DFT-r2SCAN predicts that CaIrAl4 (Pmma, no. 51) has a (ρλ)_max (worst transport axis) of 31.6 ×10⁻¹⁶ Ω m².
DFT-r2SCAN predicts that CaZr2F11 (Ibam, no. 72) has a (ρλ)_max (worst transport axis) of 116 ×10⁻¹⁶ Ω m² and a degree of transport spin polarisation of -100 %.
DFT-r2SCAN gives RhIr2Ga3 (P4/mmm, no. 123) a (ρλ)_max (worst transport axis) of 20.9 ×10⁻¹⁶ Ω m².
DFT-r2SCAN gives NdCo9Si2 (I41/amd, no. 141) a (ρλ)_max (worst transport axis) of 23.6 ×10⁻¹⁶ Ω m² and a degree of transport spin polarisation of 66 %.
DFT-r2SCAN predicts that Ca2Cu7Al (P-4m2, no. 115) has a (ρλ)_max (worst transport axis) of 14.3 ×10⁻¹⁶ Ω m².
DFT-r2SCAN predicts that PrNi5 (P6/mmm, no. 191) has a (ρλ)_max (worst transport axis) of 13.1 ×10⁻¹⁶ Ω m² and a degree of transport spin polarisation of 6 %.
DFT-r2SCAN gives La6RhZn (I4/mmm, no. 139) a (ρλ)_max (worst transport axis) of 131 ×10⁻¹⁶ Ω m².
DFT-r2SCAN predicts that V12MnGa3 (Pmmm, no. 47) has a (ρλ)_max (worst transport axis) of 19.4 ×10⁻¹⁶ Ω m² and a degree of transport spin polarisation of -29 %.
DFT-r2SCAN predicts that WPt9Ga2 (P4/mmm, no. 123) has a (ρλ)_max (worst transport axis) of 49.4 ×10⁻¹⁶ Ω m².
DFT-r2SCAN predicts that NiPt (P1, no. 1) has a (ρλ)_max (worst transport axis) of 12.4 ×10⁻¹⁶ Ω m² and a degree of transport spin polarisation of 49 %.
DFT-r2SCAN gives HfNbGe2Sb2 (P4mm, no. 99) a (ρλ)_max (worst transport axis) of 78.7 ×10⁻¹⁶ Ω m².
DFT-r2SCAN gives Ti2MnPd9 (P4/mmm, no. 123) a (ρλ)_max (worst transport axis) of 28.5 ×10⁻¹⁶ Ω m² and a degree of transport spin polarisation of 12 %.
DFT-r2SCAN gives Fe5B3 (I4/mcm, no. 140) a (ρλ)_max (worst transport axis) of 12.5 ×10⁻¹⁶ Ω m² and a degree of transport spin polarisation of 24 %.
DFT-r2SCAN gives ZrNiGa2 (Cmcm, no. 63) a (ρλ)_max (worst transport axis) of 23.9 ×10⁻¹⁶ Ω m².
DFT-r2SCAN predicts that ScZn8 (I4/mmm, no. 139) has a (ρλ)_max (worst transport axis) of 16.1 ×10⁻¹⁶ Ω m².
DFT-r2SCAN gives BaPdGa3 (I4mm) a (ρλ)_max (worst transport axis) of 21.6 ×10⁻¹⁶ Ω m².
DFT-r2SCAN predicts that Np2AsON (P3m1, no. 156) has a (ρλ)_max (worst transport axis) of 607 ×10⁻¹⁶ Ω m² and a degree of transport spin polarisation of 100 %.
DFT-r2SCAN gives tetragonal Nb5Ge3 a (ρλ)_max (worst transport axis) of 19.1 ×10⁻¹⁶ Ω m².
DFT-r2SCAN predicts that Sr2Pd3AuGe4 (P-4m2, no. 115) has a (ρλ)_max (worst transport axis) of 37.9 ×10⁻¹⁶ Ω m².
DFT-r2SCAN predicts that Zr6C5 (C2/c, no. 15) has a (ρλ)_max (worst transport axis) of 32.2 ×10⁻¹⁶ Ω m².
DFT-r2SCAN gives Ag2Zn3 (C2/m, no. 12) a (ρλ)_max (worst transport axis) of 11.3 ×10⁻¹⁶ Ω m².
DFT-r2SCAN gives NbNiAu (P-6m2, no. 187) a (ρλ)_max (worst transport axis) of 9.96 ×10⁻¹⁶ Ω m².
DFT-r2SCAN gives TiCuZnSn (Pmmm) a (ρλ)_max (worst transport axis) of 18.2 ×10⁻¹⁶ Ω m².
DFT-r2SCAN gives MgNiP (P-62m, no. 189) a (ρλ)_max (worst transport axis) of 23.4 ×10⁻¹⁶ Ω m².